compound & symmetry & case & functional & remark & result \\
\hline
θ-aluminium oxide & - & v$_{\mathrm{O}}$, charge +1, spin 1/2, on the O site with 3 Al at a mean 1.83 Å, about Cs symmetry, nucleus: O with 4 Al at 1.77 to 1.99 Å, 1.77 Å from the atom with the most spin & r²SCAN on HSE06 geometries & this charge is never the stable one & ¹⁷O quadrupolar coupling constant C$_{Q}$ -1.11 MHz; N↑ − N↓ in the atom's Voronoi cell 0.017 electrons \\
monoclinic indium gallium zinc oxide (InGaZnO$_{4}$) & P2/m & Mn$_{\mathrm{Ga}}$, Ga and Zn ordered in rows, charge 0, spin 2, about Cs symmetry, nucleus: O with 2 Zn at 1.96 Å, 1 Mn at 1.97 Å and 1 Ga at 2.08 Å, 1.97 Å from the atom with the most spin & r²SCAN on HSE06 geometries & - & ¹⁷O quadrupolar coupling constant C$_{Q}$ 1.27 MHz; N↑ − N↓ in the atom's Voronoi cell 0.079 electrons \\
zinc monoxide (ZnO) & - & v$_{\mathrm{Zn}}$-v$_{\mathrm{O}}$ complex, charge +1, spin 1/2, about C1 symmetry, nucleus: O with 3 Zn at 1.99 to 2.00 Å, with the most spin & r²SCAN on HSE06 geometries & - & ¹⁷O quadrupolar coupling constant C$_{Q}$ -6.15 MHz; N↑ − N↓ in the atom's Voronoi cell 0.530 electrons \\
α-quartz silicon(IV) oxide & P3$_{2}$21 & Si$_{\mathrm{i}}$, charge +1, spin 1/2, about C1 symmetry, nucleus: O with 2 Si at 1.59 to 1.60 Å, 3.29 Å from the atom with the most spin & r²SCAN on HSE06 geometries & the state is in doubt & ¹⁷O quadrupolar coupling constant C$_{Q}$ -5.29 MHz; N↑ − N↓ in the atom's Voronoi cell 0.027 electrons \\
monoclinic hafnium dioxide & - & H$_{\mathrm{i}}$-C$_{\mathrm{O}}$ complex, charge 0, spin 1/2, on the O site with 3 Hf at a mean 2.08 Å, about C1 symmetry, nucleus: O with 4 Hf at 2.16 to 2.28 Å, 2.88 Å from the atom with the most spin & DD-PBE0 on HSE06 geometries & this charge is never the stable one; the sign means little, as η is near 1 & ¹⁷O quadrupolar coupling constant C$_{Q}$ -0.78 MHz \\
β-gallia & C2/m & Cu$_{\mathrm{Ga}}$, charge 0, spin 1, on the Ga site with 6 O at a mean 2.00 Å, about Cs symmetry, nucleus: O with 2 Ga at 1.84 to 1.94 Å and 1 Cu at 1.97 Å, 1.97 Å from the atom with the most spin, mean of 2 alike & r²SCAN on HSE06 geometries & - & ¹⁷O quadrupolar coupling constant C$_{Q}$ 5.99 MHz; N↑ − N↓ in the atom's Voronoi cell 0.176 electrons \\
argutite (germanium oxide) & - & v$_{\mathrm{Ge}}$-F$_{\mathrm{O}}$ complex, charge -2, spin 1/2, about Cs symmetry, nucleus: O with 2 Ge at 1.77 to 1.78 Å, 2.79 Å from the atom with the most spin, mean of 2 alike & DD-PBE0 on HSE06 geometries & the sign means little, as η is near 1 & ¹⁷O quadrupolar coupling constant C$_{Q}$ -6.91 MHz \\
monoclinic ZrO2 & P21/c & Ti on Zr's site, charge -2, spin 1, about C1 symmetry, nucleus: O with 2 Zr at 1.98 to 2.06 Å and 1 Ti at 2.15 Å, 2.15 Å from the atom with the most spin & r²SCAN on HSE06 geometries & - & ¹⁷O quadrupolar coupling constant C$_{Q}$ -0.62 MHz; N↑ − N↓ in the atom's Voronoi cell 0.036 electrons \\
bixbyite indium sesquioxide & Ia$\bar{3}$ & v$_{\mathrm{In}}$, charge +2, spin 3/2, on the In site with 6 O at a mean 2.19 Å, about C2 symmetry, nucleus: O with 3 In at 2.17 to 2.27 Å, with the most spin, mean of 2 alike & r²SCAN on HSE06 geometries & a lower, rearranged state exists; the state is in doubt; the ground state is unsure & ¹⁷O quadrupolar coupling constant C$_{Q}$ -12.3 MHz; N↑ − N↓ in the atom's Voronoi cell 0.796 electrons \\
monoclinic hafnium zirconate (HfZrO$_{4}$) & Pc & Cu$_{\mathrm{Hf}}$, polar orthorhombic phase, Hf and Zr in alternate (001) planes, charge -2, spin 1/2, about C1 symmetry, nucleus: O with 2 Zr at 1.95 to 2.05 Å and 1 Cu at 2.21 Å, 2.21 Å from the atom with the most spin & DD-PBE0 on HSE06 geometries & the sign means little, as η is near 1 & ¹⁷O quadrupolar coupling constant C$_{Q}$ 1.08 MHz \\
sinoite (disilicon dinitride oxide) & - & H$_{\mathrm{i}}$-v$_{\mathrm{N}}$ complex, charge -1, spin 1/2, about C1 symmetry, nucleus: O with 2 Si at 1.62 to 1.66 Å, 1.66 Å from the atom with the most spin & r²SCAN on HSE06 geometries & this charge is never the stable one & ¹⁷O quadrupolar coupling constant C$_{Q}$ -4.17 MHz; N↑ − N↓ in the atom's Voronoi cell 0.020 electrons \\
anatase titanium(IV) oxide & - & Cu$_{\mathrm{Ti}}$, charge 0, spin 3/2, about C2v symmetry, nucleus: O with 2 Ti at 1.90 to 1.94 Å and 1 Cu at 1.99 Å, 1.99 Å from the atom with the most spin, mean of 2 alike & r²SCAN on HSE06 geometries & a lower, rearranged state exists & ¹⁷O quadrupolar coupling constant C$_{Q}$ -3.72 MHz; N↑ − N↓ in the atom's Voronoi cell 0.131 electrons \\
A-type lanthanum(III) oxide & - & N$_{\mathrm{O}}$, charge 0, spin 1/2, on the O site with 6 La at a mean 2.73 Å, about D3d symmetry, nucleus: O with 4 La at 2.37 to 2.43 Å, 3.14 Å from the atom with the most spin, mean of 6 alike & r²SCAN on HSE06 geometries & - & ¹⁷O quadrupolar coupling constant C$_{Q}$ -0.28 MHz; N↑ − N↓ in the atom's Voronoi cell 0.007 electrons \\
rutile tin(IV) oxide & - & Si$_{\mathrm{Sn}}$, charge +1, spin 1/2, about C2v symmetry, nucleus: O with 1 Si at 1.82 Å and 2 Sn at 2.12 to 2.14 Å, 2.64 Å from the atom with the most spin, mean of 4 alike & r²SCAN on HSE06 geometries & - & ¹⁷O quadrupolar coupling constant C$_{Q}$ 5.52 MHz; N↑ − N↓ in the atom's Voronoi cell 0.046 electrons \\
tetragonal strontium titanium oxide & - & Mg$_{\mathrm{Ti}}$, charge -1, spin 1/2, about C1 symmetry, nucleus: O with 1 Ti at 1.95 Å, 1 Mg at 2.10 Å and 2 Sr at 2.57 to 2.61 Å, with the most spin & r²SCAN on HSE06 geometries & this charge is never the stable one; some of the distortion may be the host's own & ¹⁷O quadrupolar coupling constant C$_{Q}$ -7.84 MHz; N↑ − N↓ in the atom's Voronoi cell 0.453 electrons \\